Calculated properties

formula  symmetry  system  lab value  method  result
(001) rock-salt TaC surface  -  slab thickness = 13.3 Å  TaC (phase not stated): mean surface energy 1.29 J/m² (1373 K)  DFT-PBEsol  surface energy σ 1.73 J/m^2
Mo3ReS5Te2Se  Pm  -  -  rev-vdW-DF2  ΔE_mix vs. Pm Mo3ReS5Se3 and Pm Mo3ReS5Te3 -10.95 meV per atom
(100) Sc3In2N5 surface  C2/m  slab thickness = 9.3 Å  -  DFT-PBEsol  IP 3.71 eV
(001) CoNiSi4 surface  C2/m  slab thickness = 12.8 Å  -  DFT (LDA)  surface energy σ 2.12 J/m^2